{"compound": "a-HfO2/a-In2O3 interface with a nearby oxygen vacancy", "system": "6.5 Å into the amorphous In2O3 from interface 1, total charge +2, reaction: H in the O vacancy + H on a nearby anion → the vacancy + H2", "method": "DFT (r2SCAN)", "remark": "one path at one site in one model; the reactants have a lower arrangement; the products have a lower arrangement; only H's modes are counted; not checked against measurements", "ZPE correction to the forward barrier (H) [eV]": -0.106, "ZPE correction to the forward barrier (D) [eV]": -0.075, "zero-point energy correction to the reverse barrier for hydrogen [eV]": -0.018, "ZPVE correction to the reverse reaction barrier with D [eV]": -0.013, "change in reaction energy due to zero-point energy, for hydrogen [eV]": -0.087, "ZPE correction to ΔE_rxn with D in place of H [eV]": -0.062}